Simulation summary

crystal	system	method	remark	ΔE_removal at the most favorable site found, with any ligands drawn from the surface [eV]
4H polytype SiC(11-20), adsorbed H coverage 14.9 nm⁻² on the initially clean surface	removal of one surface atom as SiH(g), 1.07 nm² slab cell	r2SCAN+rVV10	not checked against measurements; an upper bound	9.56
clean InP(110) surface after uptake of 24.5 O atoms/nm²	removal of one surface atom as InO(g), 1.47 nm² slab cell	HSE06//r2SCAN+rVV10	not checked against measurements; a rebuilt layer, which a real surface needn't reach; an upper bound	4.99